First-principles data

Crystal, Space group, System, Theory, Result
monoclinic WAl₄, #8, "ε_[001] = -0.5%, uniaxial", PET-OMAD-S (machine-learned potential), E_strained − E_unstrained 0.239 meV/atom; uniaxial normal stress (compression negative) -0.978 GPa
orthorhombic ordered Hf₀.₂₅Ti₀.₇₅O₂, #65, "ε_biax = +1.5% in the (010) plane, all other strains zero", CHGNet 0.3.0 (machine-learned potential), E_strained − E_unstrained 8.830 meV/atom; mean in-plane normal stress in the tension-positive convention 8.318 GPa
tetragonal Pb₂RuTaO₆, #123, "+2% [001] uniaxial strain, lateral dimensions fixed", MACE-MPA-0 (machine-learned potential), E_strained − E_unstrained 3.939 meV/atom; uniaxial normal stress (compression negative) 4.531 GPa
Zr2TiMoSi8, P2, +2% uniaxial strain along [100], PET-OMat-S (machine-learned potential), E_strained − E_unstrained 3.919 meV/atom; uniaxial normal stress (compression negative) 4.108 GPa
orthorhombic WSnS₄, #74, "ε_[010] = +0.5%, uniaxial", PET-OMat-S (machine-learned potential), E_strained − E_unstrained 0.086 meV/atom; uniaxial normal stress (compression negative) 0.264 GPa
alpha-stannous selenide, #62, "ε_[100] = +0.5%, uniaxial", rev-vdW-DF2, E_strained − E_unstrained 0.104 meV/atom; uniaxial normal stress (compression negative) 0.271 GPa
beta-quartz silicon(IV) oxide, -, under biaxial strain of +0.8% in the (0001) plane, PET-MAD-S 1.6 (machine-learned potential), E_strained − E_unstrained 0.776 meV/atom; mean in-plane normal stress in the tension-positive convention 1.139 GPa
InBi, F-43m, -1.6% biaxial strain in the (110) plane, PET-OMat-S (machine-learned potential), E_strained − E_unstrained 2.949 meV/atom; mean in-plane normal stress in the tension-positive convention -0.814 GPa
rock-salt magnesium monosulfide, #225, under biaxial strain of +0.75% in the (111) plane, PET-OMat-S (machine-learned potential), E_strained − E_unstrained 0.985 meV/atom; mean in-plane normal stress in the tension-positive convention 1.173 GPa
GaAlNP, Pmm2, +0.5% biaxial strain in the (001) plane, PBE, E_strained − E_unstrained 0.372 meV/atom; mean in-plane normal stress in the tension-positive convention 0.833 GPa
B2 NiAl, Pm-3m, "+1.5% biaxial strain in the (111) plane, other dimensions held", PET-MAD-S 1.6 (machine-learned potential), E_strained − E_unstrained 5.805 meV/atom; mean in-plane normal stress in the tension-positive convention 5.116 GPa
rhombohedral CdGePAs, #160, "ε_[0001] = -1%, uniaxial", PET-OMAD-S (machine-learned potential), E_strained − E_unstrained 0.588 meV/atom; uniaxial normal stress (compression negative) -0.794 GPa
trigonal ordered Cd₀.₅Hg₀.₅Te, #156, under biaxial strain of +1.5% in the (0001) plane, PET-MAD-S 1.6+D3(BJ) (machine-learned potential), E_strained − E_unstrained 3.562 meV/atom; mean in-plane normal stress in the tension-positive convention 1.078 GPa
rhombohedral bismuth scandium oxide (BiScO₃), #161, under biaxial strain of -1.5% in the (0001) plane, PBEsol, E_strained − E_unstrained 5.492 meV/atom; mean in-plane normal stress in the tension-positive convention -4.412 GPa
Sn5Ge11, Pmm2, +0.75% biaxial strain in the (010) plane, MACE-MPA-0 (machine-learned potential), E_strained − E_unstrained 0.860 meV/atom; mean in-plane normal stress in the tension-positive convention 0.691 GPa
tetragonal ordered Mg₀.₂₅Zn₀.₇₅O, #121, under biaxial strain of -1.5% in the (100) plane, r²SCAN, E_strained − E_unstrained 1.779 meV/atom; mean in-plane normal stress in the tension-positive convention -1.654 GPa